First-principles data

Within PBEsol, CuNi$_{3}$V$_{4}$O$_{14}$ (P1, #1) (remark: doubtful) is found to have a longitudinal sound velocity v$_{l}$ (polycrystalline) of 5.936 km s⁻¹, a transverse wave speed c$_{T}$ in a polycrystalline solid of 2.828 km s⁻¹ and an elastic-constant Debye temperature T$_{D}$ of 404.0 K. SrMgGa$_{4}$(11$\bar{2}$0) surface (P6/mmm, #191) (9.1 Å slab) was studied in r²SCAN, where its average nearest-neighbor distance equals 2.797 angstrom, its vertical distance between the film's topmost and bottommost nuclei equals 6.892 angstrom and its minimum distance between any two atoms equals 2.612 angstrom.